Computed values

When monoclinic Pt4Co3W2 (space group C2/m, monoclinic) is calculated with DFT (PBEsol), the longitudinal speed of sound in a polycrystal is 5.104 km/s, the transverse speed of sound in a polycrystal is 2.746 km/s and the elastic Debye temperature is 383.2 K.
When orthorhombic CuAgLa2(1 1 0) (space group Pmc21, orthorhombic) (t_film = 11.0 Å) is calculated with WC, the theoretical band gap is 0.00 eV.
When a lead substitutional on silver in tetragonal AgY4 (space group I4/m, tetragonal) (1 out of 5) is calculated with DFT (PBEsol), the density of states within about 0.4 eV of the Fermi level is 1.326 states/eV per atom.
When a sheet of BiSb2GaSe6 (space group Cm) (3 layers) is calculated with r2SCAN+rVV10 (remark: doubtful), the ionization potential is 5.72 eV.
We ran r2SCAN+rVV10 on the (110) surface of Ti3Pd2 (space group P4/mmm) (6.0 Å film) and found that its net moment is 0.52 μB per atom.
We ran rigid-ion Morse (force field) on NiAs-type BaO(10-10) (space group P63/mmc, hexagonal) (t_film = 6.5 Å) and found that its surface energy is 0.81 J/m².
When tetragonal PtCo2Fe (space group P4mm, tetragonal) is calculated with DFT (PBEsol), the net moment is 1.59 μB per atom.
We ran r2SCAN+rVV10 on orthorhombic Ga2Ni2Sr (space group Fddd, orthorhombic) and found that its volume is 18.4 Å³ per atom.
We ran hybrid DFT (HSE06) on a neutral nickel antisite on the tungsten site in tetragonal NiPtRhW (space group I-4m2, tetragonal) (32-atom simulation cell) and found that its density of states within about 0.4 eV of the Fermi level is 0.493 states/eV per atom.
When monoclinic IrCoGe2 (space group P21, monoclinic) is calculated with hybrid DFT (HSE06), the theoretical band gap is 0.00 eV.
We ran DFT (PBEsol) on a neutral vacancy on the oxygen sublattice (4-fold site) in rhombohedral Bi2AgPtO6 (space group R3, rhombohedral) (30-atom simulation cell) and found that its density of states within about 0.4 eV of the Fermi level is 0.342 states/eV per atom.
When monoclinic CrLaOSe2 (space group C2/m, monoclinic) is calculated with hybrid DFT (HSE06), the net moment is 0.60 μB per atom.